DFT results

ZrSe2, ultrathin sheet; PBE; ionization potential 6.32 eV
SnBrI, sheet; PBE (remark: doubtful); ionization potential 6.44 eV